r²SCAN predicts that the (101) surface of tetragonal SnHg₂Rb₂I₄ (No. 139) (18.8 Å thin film) has a valence band maximum below the vacuum level of 4.54 eV.
MACE-MPA-0 (machine-learned potential) predicts that tetragonal Sc₄AsPSb₂ (No. 123) has a mixing energy relative to Sc₂AsSb and Sc₂PSb in the P4/mmm structure of 2.140 meV per atom.
BEEF-vdW gives La substituting for Sr in Sr2N2I (P-1) (1 in 12) a near-Fermi-level density of states (DOS, window half-width ≈ 0.4 eV) of 0.392 states/eV per atom.
optPBE-vdW predicts that Fe replacing Ni (Fe_Ni) in monoclinic Ni₂Ti₃Si₄ (No. 12) (1 out of 8) (remark: doubtful: it includes the strain energy of another functional's geometry) has a substitution energy E_sub of 0.30 eV.
r²SCAN gives Sb replacing Al (Sb_Al) in trigonal AlCo₂Si₂ (No. 164) (1 out of 6) a substitution energy E_sub of 2.58 eV.
r²SCAN gives S replacing O (S_O) (3-fold site) in trigonal Mo₂NaK₃O₈ (No. 164) (1 out of 24) a substitution energy E_sub of 2.21 eV.
GGA-PBEsol predicts that rhombohedral SnPbTe₂ (No. 166) has a ΔE_f of -0.33 eV/atom.
rev-vdW-DF2 predicts that monoclinic BiSnSbTe₄ (No. 10) has a harmonic mean of the directional hole effective masses of 0.137 m0.
GGA-PBEsol predicts that Hf replacing Mo (Hf_Mo) (site 3 of 4) in monoclinic Pt₃Mo₇W₂ (No. 6) (1 out of 14) has a near-Fermi-level density of states (DOS, window half-width ≈ 0.4 eV) of 0.857 states/eV per atom.
PET-OMAD-S (machine-learned potential) gives Mg3Cd5Si4 (P-43m) a modulus of rigidity (Hill average) of 25.77 GPa, a Young's modulus (Voigt–Reuss–Hill average) of 67.80 GPa, a largest normal-mode wavenumber at the simulation cell's Brillouin-zone center of 282.5 1/cm, a mixing energy relative to Mg₂Si and Cd₂Si in the Fm3̄m structure of -24.20 meV per atom, a ν_VRH of 0.315 and a polycrystalline longitudinal elastic wave velocity v_l of 4.413 km s⁻¹.
HSE predicts that a neutral Te-on-Sn antisite defect (Te_Sn) (site 1 of 2) in monoclinic HgSn₂PbTe₄ (No. 10) (32-atom simulation cell) has a near-Fermi-level density of states (DOS, window half-width ≈ 0.4 eV) of 0.257 states/eV per atom.
MACE-MPA-0 (machine-learned potential) gives orthorhombic SnRhCoSc (No. 47) a V/N of 15.9 Å³ per atom.
MS-PBEl gives P substituting for N in Zr2N2Se (P63/mmc) (1 in 16) (remark: doubtful: it includes the strain energy of another functional's geometry) a substitution energy E_sub of 3.64 eV.
optB86b-vdW gives the (112̄0) surface of hexagonal WCoP₂ (No. 194) (6.5 Å thin film) an E_vac − E_F of 5.16 eV.
MACE-MPA-0 (machine-learned potential) predicts that tetragonal Pd₄Pt (No. 87) has a V/N of 15.4 Å³ per atom.
DD-r2SCANH predicts that wolframite-type scandium tantalate (No. 13) has a calculated widest DOS gap near the Fermi level E_F of 6.578 eV and a calculated ε(lowest unoccupied) − ε(highest occupied) of 6.578 eV.
r²SCAN gives the (101) surface of tetragonal Al₃PtCo₂ (No. 123) (10.7 Å thin film) a mean nearest-neighbor separation of 2.434 Å, a slab thickness d between the centres of the outermost atoms of 9.564 Å and a shortest nearest-neighbor distance of 2.333 Å.
HSE gives the (112̄0) surface of trigonal MgCa₂O₃ (No. 164) (8.1 Å thin film) a calculated electronic band gap of 3.37 eV.
rVV10 gives a neutral Zr vacancy in ZrBr2I2 (C2/c) (30-atom cell) (remark: doubtful: the result may have an error that comes from the set-up or the analysis) an average outward relaxation of the first-neighbor shell around the defect of -0.844 Å.
HSE predicts that K replacing Sr (K_Sr) in tetragonal NiIrSr₂O₆ (No. 87) (1 out of 8) has a calculated widest DOS gap near the Fermi level E_F of 1.262 eV, a calculated ε(lowest unoccupied) − ε(highest occupied) of 0.000 eV, a net spin magnetisation per cell of 19 Bohr magnetons and a largest atomic spin magnetic moment of 1.794 Bohr magnetons.
r²SCAN predicts that the neutral Te vacancy (V_Te) (site 1 of 4) in triclinic Ge₃STe₂ (No. 1) (48-atom simulation cell) has a calculated widest DOS gap near the Fermi level E_F of 0.275 eV and a calculated ε(lowest unoccupied) − ε(highest occupied) of 0.000 eV.
GGA-PBEsol gives the (010) surface of orthorhombic CdMgSSe (No. 26) (14.4 Å thin film) an E_surf of 0.37 J m-2.
GGA-PBEsol predicts that monoclinic Pd₈As₂P (No. 12) has a ΔE_f of -0.42 eV/atom.
r²SCAN gives the (100) surface of tetragonal Ga₂NiRuCa (No. 119) (6.2 Å thin film) a mean nearest-neighbor separation of 2.509 Å, a slab thickness d between the centres of the outermost atoms of 4.448 Å and a shortest nearest-neighbor distance of 2.301 Å.
HSE06+D3(BJ) predicts that monoclinic Ti₂Hf₂Se₇Te (No. 6) has a near-Fermi-level density of states (DOS, window half-width ≈ 0.4 eV) of 0.151 states/eV per atom.
r2SCAN+SOC gives tetragonal In₃PdTi₂Zr₁₀ (No. 99) (middle dopant–dopant configuration) a near-Fermi-level density of states (DOS, window half-width ≈ 0.4 eV) of 1.064 states/eV per atom.
GGA-PBEsol predicts that the (100) surface of NbW4Mo2 (Fmm2) (7.9 Å film) has an E_surf of 3.88 J m-2.
r²SCAN gives the (100) surface of tetragonal MnCaSb₂ (No. 129) (10.7 Å thin film) (remark: not the ground state) a near-Fermi-level density of states (DOS, window half-width ≈ 0.2 eV) of 0.646 states/eV per atom, a degree of spin polarisation around E_F of 7.99 % and a largest atomic spin magnetic moment of 3.649 Bohr magnetons.
SevenNet-l3i5 (machine-learned potential) gives Si replacing In (Si_In) (14-fold site) in rhombohedral In₃MgCa₄ (No. 166) (1 out of 12) a substitution energy E_sub of 0.37 eV.
GGA-PBEsol gives the neutral Ag vacancy (V_Ag) (next to 5 Ag, 5 Al and 2 Y) in monoclinic Al₅Ag₇Y (No. 5) (26-atom cell, chemical potentials of the pure elements) an energy of formation of 1.09 eV.
HSE gives monoclinic InScY₂Na₄Se₈ (No. 12) an average nearest-neighbor distance around Sc (CN = 6) of 2.756 Å and an average nearest-neighbor distance around In (CN = 6) of 2.790 Å.
r2SCAN+D3(BJ)+SOC predicts that the (110) surface of tetragonal AlCu₂Ag (No. 99) (10.9 Å thin film) (remark: doubtful: it includes the strain energy of another functional's geometry) has an E_surf of 1.63 J m-2.